gaseous AlH(SiMe3)⁺, singlet, cation of: hydrido(trimethylsilyl)aluminium | ωB97X-D3(BJ) | r(Al-H) (center to ligand): 1.573 Å | interatomic distance d(Al-Si): 2.489 Å | H–Al–Si angle: 180 °
gaseous NHBr, name: bromohydridonitrogen | ωB97X-D3(BJ) | harmonic wavenumber of normal mode 1 of 3 in order of increasing frequency: 689 1/cm | harmonic wavenumber of normal mode 2 of 3 in order of increasing frequency: 1226 1/cm | harmonic wavenumber of normal mode 3 of 3 in order of increasing frequency: 3419 1/cm
bare Mo(110) versus amorphous Si3N4 with 4.3 NH2 and 4.3 NH per nm², initial uptake of MoCl5 after the inhibitor pyridine (100 Pa; a layer with a one-molecule gap in each cell wherever it stays), precursor at 10 Pa | transition-state theory on optB88-vdW//r²SCAN+rVV10 (no better than guessing on published processes) (remark: r2SCAN+rVV10 missed its lab check on sticking probabilities; first steps on ideal surfaces, not a film's selectivity; one patch of a glass that a learned potential made; the slab has a lower form; this approach missed its lab check on selectivity; uptake on Mo(110) may be too high; uptake on Si3N4 may be too high) | orders of magnitude by which uptake on Mo(110) is faster than on Si3N4 at 250 °C: 0.0 | orders of magnitude by which uptake on Mo(110) is faster than on Si3N4 at 400 °C: 0.0
amorphous SiCN:H with a hydrogen content of 21 at.% (simulation cell Si46N32C26H28), one HF molecule, at one cell's lowest site, centred 2.22 Å from the nearest atom of the undisturbed glass, closest contact H to N 1.60 Å | r²SCAN on r²SCAN+rVV10 geometries (remark: not checked against measurements; the glass is a bond-switching model; for the intact gas, which may also react with the glass) | solution energy E_sol (gas-phase reference, negative = bound): -0.62 eV
gas-phase ion-pair dissociation e⁻ + LaI3 → LaI2⁺ + I⁻ + e⁻ | CCSD(T)//ωB97X-D3(BJ) (remark: not checked against measurements) | reaction threshold energy from thermochemistry at 0 K: 6.84 eV
hydroxylated α-Al2O3(1-102), with 4.1 terminal OH and 4.1 bridging OH per nm², Cl atom (in Cl3Hf; bonded to Hf) of the adsorbed product of the step O-H* + HfCl4 → O-HfCl3* + HCl, coverage 0.82 per nm² | PBEsol ΔSCF on r²SCAN+rVV10 geometries (remark: not checked against measurements; the product may have lower forms) | Cl 2p3/2 core-electron binding energy shift (ΔCEBE) relative to Cl bound to Hf in an isolated HfCl4 molecule: -2.37 eV
hydroxyl-covered monoclinic HfO2(001) with a bridging OH density of 7.6 × 10¹⁴ cm⁻², surface O atom (bonded to 2 Hf, and to Si of the adsorbate; level with the adsorbate-free surface's top heavy atom) beside the adsorbed product of the step O-H* + SiMe3(NMe2) → O-SiMe3* + HNMe2, coverage 0.95 per nm² | HSE06 ΔSCF on r²SCAN+rVV10 geometries (remark: its lab check passed, but had no case like this; the product may have lower forms) | O 1s core-level binding energy (CLBE, from the surface's pre-adsorption vacuum level, aligned to one measured peak): 535.70 eV | XPS chemical shift of O 1s from the substrate component: 0.39 eV
amorphous In-Zn-O with In:Zn = 1:1, Zn atom (neighbours O at 1.94, 1.97, 2.00 and 2.45 Å; H at 1.66 Å; nearest metal Zn at 2.68 Å; 1.66 Å from the defect) at interstitial H (charge 0; as H on metal; nearest metals Zn at 1.7 Å, In at 2.2 Å, Zn at 2.3 Å, In at 2.6 Å and Zn at 2.9 Å) | HSE06 on r²SCAN geometries (remark: a learned potential made the glass; the structure isn't a minimum in HSE06; the isotropic part lacks core polarization; this form is never the stable one in HSE06) | a_iso(⁶⁷Zn): -28.7 MHz | smallest-magnitude principal value of the ⁶⁷Zn hyperfine tensor: -9.9 MHz | ⁶⁷Zn hyperfine coupling Ayy (intermediate-magnitude principal value): -29.8 MHz | principal ⁶⁷Zn hyperfine coupling constant of largest magnitude: -46.2 MHz
bare NiAl(110) surface, O atom (bonded to C; one of 4 alike) of intact adsorbed W(CO)6, coverage 1.08 per nm² | r²SCAN on r²SCAN+rVV10 geometries (remark: at best metastable, as a reacted form is lower) | Q_Bader of O (ground state): -1.13 e | Bader charge of O with the core hole (hole charge included): -0.73 e | increase in the adsorbate's Bader electron population with the core hole (an overestimate of the charge transfer): 0.92 | max–min spread in initial-state O 1s chemical shifts among like atoms: 0.14 eV
the reaction TiCpCl3* + SiH3* → TiCpCl2* + SiH3Cl* on Si-terminated C54-TiSi2(111) | RPBE//rev-vdW-DF2 (remark: this method puts whole depositions too far uphill; a pose with a barely broken bond is lower) | reaction energy at infinite separation of the adsorbed species: 0.32 eV
4H-SiC, complex formed by a substitutional fluorine impurity at the carbon site and a substitutional nitrogen impurity at the carbon site, 4H polytype, charge +1, spin 1/2, on the hexagonal site of C and the quasi-cubic site of C, about C1 symmetry, nucleus: Si with 3 C at 1.87 to 1.98 Å, 3.21 Å from the atom with the most spin | PBEsol on HSE06 geometries (remark: this charge is never the stable one) | ∫(ρ↑ − ρ↓) dV over the atom's Voronoi cell: 0.100 electrons
amorphous SiOCN network in which 11% of the atoms are hydrogen (simulation cell Si40O40N18C10H14), reaction Si-N + NH3 → Si-NH2 + H-N of one molecule with one Si-N bond, at one 1.77 Å bond picked as typical, with the attacked Si bonded to 1 O, 2 N and 1 C, and the leaving N to 3 Si at angles of 107° and 122° to the bond, at the transition state | r²SCAN+rVV10 (remark: the glass is a bond-switching model; leaves out any barrier to the bond's final parting) | Bader charge on Si at the site of attack: 3.02 e | Bader effective charge of the departing N atom: -2.15 e | net Bader charge on the reacting molecule's N: -1.49 e | q_Bader(transferred H): 0.51 e
LaRh3 (R-3m), r2SCAN structure | LAK | average carrier speed at the Fermi level: 3.53 ×10⁵ m/s
the reaction CCHCHCCCHO* + O* → CCHCHCCCO* + OH* on Mo(111) | rev-vdW-DF2 | C–H distance in the transition state, breaking bond: 1.52 Å | H-O separation at the saddle point for the nascent bond: 1.32 Å | imaginary frequency of the transition state (magnitude, rigid slab): 1557 1/cm | net adsorbate charge at the transition state from Bader analysis: -3.75 e | ZPE correction to the forward barrier: -0.15 eV
amorphous phase of In-Ga-Zn-O with 3:2:1 cation stoichiometry, O atom (neighbours Ga at 1.92 Å (which has 5 O), In at 2.09 Å (5 O), In at 2.16 Å (6 O), In at 2.47 Å (5 O); 3.69 Å from the defect) at an O vacancy (charge +2; the missing O was bonded to 2 In and 2 Ga; nearest metals In at 2.2 Å, Ga at 2.2 Å, Ga at 2.3 Å, In at 2.4 Å and In at 3.0 Å) | DFT (r2SCAN) (remark: such values missed their lab check; a learned potential made the glass; includes a lasting rearrangement of the glass) | oxygen-17 quadrupolar coupling C_Q: 3.16 MHz | asymmetry parameter of the nuclear quadrupole interaction: 0.65
dissociative electron ionisation of an isolated GeClI3 molecule into GeI3⁺, atomic chlorine and 2 outgoing electrons | ωB97M-V//ωB97X-D3(BJ) (remark: not checked against measurements) | reaction threshold energy from thermochemistry at 0 K: 11.16 eV
gaseous propionic acid (EtCOOH), C atom (bonded to 3 H and C), isolated molecule | r²SCAN on r²SCAN+rVV10 geometries | Q_Bader of C (ground state): 0.05 e | Bader charge of C with the core hole (hole charge included): -1.12 e
gas-phase dissociation InMe2(hfac) → InMe(hfac) + CH3, hfac: hexafluoroacetylacetonato | r²SCAN-D4//ωB97X-D3(BJ) (remark: not checked against measurements) | energy required to break the bond at T = 0 K: 2.53 eV
bare TiN(100), tricarbonyl(trimethylenemethane)ruthenium adsorbed on a full inhibitor layer of bis(dimethylamino)dimethylsilane (bound by SiMe2(NMe2)2 → SiC4H12N* + C2H6N*; 1.1 per nm²), 1.78 nm² cell | transition-state theory on optB88-vdW//r²SCAN+rVV10 (remark: not checked against measurements; its electronic state is in doubt; with estimated vibrations) | Ea(molecular desorption, 250 °C) in the Arrhenius rate law: 0.83 eV | log10(k_des/s⁻¹) for molecular desorption at 150 °C: 7.5 | log10(k_des/s⁻¹) for molecular desorption at 250 °C: 9.5 | log10(k_des/s⁻¹) for molecular desorption at 350 °C: 10.7
dangling bond on a silicon atom with two Si and one O nearest neighbors, in the vicinity of the interface of the Si(001)/SiO2/HfO2 stack, 0.6 Å into the Si from interface 1, the upper (001) face of Si against SiO2, total charge +1, reaction: Si-H + H on an anion → bare Si + H2 | HISS (remark: one path at one site in one model; the same calculation in HSE06 missed its lab check) | EIS − [E(DB⁰) + E(H2, gas) + E(h⁺ at Si VBM)]: -0.64 eV | saddle-point energy measured from the separated neutral dangling bond, H2 in vacuum and a hole at the valence band maximum of silicon: -0.28 eV | E_final − [E(isolated DB⁰) + E(H2, gas) + E(h⁺ at Si VBM)]: -0.47 eV
Ir(CO)3 adsorbed on the Ir(211) surface | RPBE//rev-vdW-DF2 (remark: the same calculation in rev-vdW-DF2 missed its lab check) | formation energy taking Ir(s), CH4(g), H2O(g) and H2(g) as the reference states: 3.55 eV
GaN(0001) with co-adsorbed H on surrounding sites, reaction OH* + H* → O* + H2(g) (elimination from an adsorbed fragment; the group's H leaves with the other site's H) at two neighbouring top atoms (Ga-OH and Ga-H), H on three top atoms in four, 1.05 nm² cell | r²SCAN+rVV10 (remark: the surface rearranged as it relaxed) | R(H-H) in the transition-state geometry, new bond: 0.82 Å | TS bond length of the O–H bond that is cleaved: 1.68 Å | TS bond length of the Ga–H bond that is cleaved: 1.94 Å | νi(TS), lower bound: 470 1/cm
first transition state in the aqueous cleavage of the Zr-N bond of ZrF3-NHZr(OH)3 (a cluster model of the oxidised surface of a nitride of Zr) by F⁻, 3 further explicit waters, etchant at 1 mol/L, a path on which the metal first binds the new group; at this point: Zr-F forms | B3LYP-D4/C-PCM | Zr–N(leaving group) distance: 2.252 Å | magnitude of the imaginary vibrational frequency: 114 1/cm | length of the forming Zr–F bond: 3.167 Å | entering group–reaction centre–leaving group angle: 87 °
acetylacetone (enol) adsorbed on Co(0001), with a full layer of H in fcc hollows, coverage 1.19 per nm², intact | r²SCAN+rVV10 | deformation energy of the substrate: 0.00 eV | adsorbate deformation energy: 0.00 eV | ΔE_int of the deformed adsorbate and slab: -0.60 eV | change in nonlocal dispersion energy on adsorption: -0.45 eV